| Formula | System | Theory | Remark | Result |
|---|---|---|---|---|
| the C11b MoSi2(110) / about 10 Å of melt-quenched TaN / C11b MoSi2(110) junction | the lowest in energy of 3 small samples, listed from the bottom up, close-packed rows parallel | r²SCAN | a learned potential made the glass | net areal charge density σ_Bader of the lower MoSi₂ -2.3 e/nm²; Bader charge per area on the TaN (positive = electron deficit) 2.3 e/nm²; Q_Bader/A of the upper MoSi₂ 0.0 e/nm² |
| C11b MoSi₂(110)/C11b MoSi₂(110) contact with 7 atomic layers of N-terminated B1 TiN(111) inserted at the interface | stack listed bottom to top, 3:7:3 surface unit cells, maximum strain 0.8%, twist between close-packed rows of successive crystals 19° then 19° | r²SCAN | an idealized interface | net areal charge density σ_Bader of the lower MoSi₂ 10.7 e/nm²; Bader charge per area on the TiN (positive = electron deficit) -21.4 e/nm²; Q_Bader/A of the upper MoSi₂ 10.7 e/nm² |